Simulation summary

TaAgAl (Imma) by GAM -> density of states within about 0.2 eV of the Fermi energy 0.551 states/eV per atom
LaCuZnAl2 (I-4m2) by PBEsol -> density of states within about 0.2 eV of the Fermi energy 0.442 states/eV per atom, shear modulus (VRH average) 15.38 GPa, isotropic Young's modulus in the Voigt–Reuss–Hill (VRH) scheme 43.49 GPa, C11 153.2 GPa, C12 35.16 GPa, C13 64.52 GPa
hcp ruthenium (P63/mmc), under uniaxial strain of -2% in the [1-100] direction by HSE06 -> density of states within about 0.2 eV of the Fermi energy 0.618 states/eV per atom, Fermi-surface average of v_F 8.317 10⁵ m/s, axial stress under uniaxial loading (tensile positive) -12.77 GPa
Zr3Sc2Zn (P4/mmm) by LDA -> density of states within about 0.2 eV of the Fermi energy 1.064 states/eV per atom
WNbCSn (P-6m2) by PBEsol -> density of states within about 0.2 eV of the Fermi energy 0.650 states/eV per atom, shear modulus (VRH average) 66.07 GPa, isotropic Young's modulus in the Voigt–Reuss–Hill (VRH) scheme 177.8 GPa, C11 279.8 GPa, C12 142.9 GPa, C13 147.3 GPa
Y2LiSi2 (P4/mbm) by AM05 -> density of states within about 0.2 eV of the Fermi energy 0.562 states/eV per atom
TaNbAl (I4mm) by HSE12s -> density of states within about 0.2 eV of the Fermi energy 0.839 states/eV per atom, Fermi-surface average of v_F 3.221 10⁵ m/s
CdPbAs2 (P-4m2), using the CdSnAs2 cell parameters by r2SCAN -> density of states within about 0.2 eV of the Fermi energy 0.097 states/eV per atom
TaRhPt (P63/mmc) by LDA -> density of states within about 0.2 eV of the Fermi energy 0.648 states/eV per atom
MgTaPd6 (P4/mmm) by LDA -> density of states within about 0.2 eV of the Fermi energy 0.462 states/eV per atom
Y4NO3 (Pm-3m) by r2SCAN -> density of states within about 0.2 eV of the Fermi energy 0.277 states/eV per atom
Ti4ZnCoN2 (Amm2), biaxial ε_∥ = +2.4%, (010) plane by HISS -> density of states within about 0.2 eV of the Fermi energy 0.354 states/eV per atom, strain-induced change in total energy 18.03 meV atom⁻¹, mean biaxial stress (tension positive) 9.839 GPa